First-principles data

diamond (111) face with all top-layer carbon atoms singly terminated by hydrogen, band of the rock of CH3 bonded to Si (mixed with the motion of the slab's own bonds; the higher in wavenumber of 2 such; 3 modes per cell) at the reacting site after the step C-H* + SiMe3(NMe2) → C-SiMe3* + HNMe2, in-plane cell area of 0.9 nm²
functional: rev-vdW-DF2
remark: not checked against measurements; the product may have lower forms; less sure, as it couples to atoms that were held
infrared intensity per cell for polarization perpendicular to the surface: 27 km/mol

otherwise H-covered Si(001)-2×1, band of the antisymmetric deformation of GeH3 bonded to Ge (2 modes per cell) at the reacting site after the step GeH4(g) → GeH3* + H* (at the two atoms of one dimer (bare Ge and bare Ge)), 2.4 nm² cell
functional: r2SCAN+rVV10
remark: not checked against measurements; this method's intensities are noisy on Si and Ge, and weak ones by twofold or more; the product may have lower forms
infrared intensity per cell for polarization perpendicular to the surface: 2.2 km/mol

amorphous SiO₂ slab bearing 4.1 OH per square nanometer of surface, band of the O-H stretch of hydrogen-bonded OH bonded to Si (the lower in wavenumber of 2 such; one mode per cell) at the reacting site before the step O-H* + O-SiCl3* → (O)2SiCl2* + HCl (earlier: SiCl4 binds at O-H and loses Cl as HCl), in-plane cell area of 1.5 nm²
functional: DFT-PBEsol
remark: not checked against measurements; one small patch, and a learned potential made the glass; rough, from few k-points
per-cell infrared absorption intensity summed over x and y in the surface plane: 2100 km/mol

bare (0001) facet of β-phase Si₃N₄, band of the rock of CH3 bonded to N (the 2nd highest in wavenumber of 3 such; 6 modes per cell) at the reacting site after the step Hf(NEtMe)4 → Hf(NEtMe)3* + NEtMe*, in-plane cell area of 1.5 nm²
functional: rev-vdW-DF2
remark: not checked against measurements; the product may have lower forms
infrared intensity per cell for polarization perpendicular to the surface: 4.6 km/mol